| Compound | Space group | System | Theory | Result |
|---|---|---|---|---|
| orthorhombic IrPZr | Pnma | Te_P center, 1 in every 8 substituted | PBEsol | substitutional energy 2.88 eV |
| BaGe7As10P2 | P-1 | - | PBEsol | average volume per atom 23.3 A^3/atom |